Computed values

[HSE] V_Ga close to the coherent Al0.5Ga0.5N/GaN(0001) heterointerface, Al0.5Ga0.5N strained to GaN, 1.6 Å inside GaN from its N-polar (000-1) interface with Al0.5Ga0.5N (interface 2), bonded to 4 N (remark: one site in one model; the defect moves or rebonds away from this site; not converged with the cell's size; this method missed its lab check): transition level above valence band of Al0.5Ga0.5N (+3/0) = 1.15 eV, transition level below conduction band of Al0.5Ga0.5N (+3/0) = 3.00 eV